Simulation summary

| Crystal | Space group | Case | Method | Result |
|---|---|---|---|---|
| barium nitride hydride (Ba<sub>2</sub>NH) | R-3m | -1% biaxial strain in the (0001) plane | RPBE | total energy per atom referenced to zero strain 1.351 meV/atom; average in-plane normal stress (+ tensile, − compressive) -0.864 GPa |
| lithium calcium germanate (Li<sub>2</sub>CaGeO<sub>4</sub>) | I-42m | +4.5% biaxial strain in the (001) plane | PBEsol+D3 | total energy per atom referenced to zero strain 22.54 meV/atom; average in-plane normal stress (+ tensile, − compressive) 7.051 GPa |
| 2H-SiC | P63mc | +3% biaxial strain in the (0001) plane, other dimensions held | r²SCAN+D4 | total energy per atom referenced to zero strain 34.26 meV/atom; average in-plane normal stress (+ tensile, − compressive) 16.97 GPa |
| InGaAlP3 | P3m1 | +2.4% uniaxial strain along [0001] | PET-OMAD-S+D3(BJ) (machine-learned potential) | total energy per atom referenced to zero strain 5.051 meV/atom; σ (uniaxial, tension positive) 3.169 GPa |